Computed values

At the HSE06 level, v_O in hexagonal lanthanum sesquioxide (charge -1, spin 1/2, on the O site with 6 La at a mean 2.73 Å, about C3v symmetry, nucleus: La with 7 O at 2.37 to 2.82 Å, with the most spin, mean of 3 alike) (remark: hardly checked against measurements for such a metal; this charge is never the stable one; the defect's images may have set the spin's place; the orbital term is left out, and may be large; the isotropic part lacks core polarization) shows a principal ¹³⁹La hyperfine coupling of smallest magnitude of 3.16 MHz, an intermediate-magnitude principal value of the HFC tensor A(¹³⁹La) of -9.39 MHz and a lanthanum-139 principal hyperfine constant Azz (largest in magnitude) of -11.6 MHz.

At the HSE06 level, La_Hf in monoclinic hafnium(IV) oxide (No. 14) (charge +1, spin 1, about C1 symmetry, nucleus: La with 7 O at 2.31 to 2.42 Å, part of the defect, 2.34 Å from the atom with the most spin) (remark: a lower, rearranged state exists; the isotropic part lacks core polarization) shows a principal ¹³⁹La hyperfine coupling of smallest magnitude of 59.6 MHz, an intermediate-magnitude principal value of the HFC tensor A(¹³⁹La) of 98.2 MHz and a lanthanum-139 principal hyperfine constant Azz (largest in magnitude) of 124 MHz.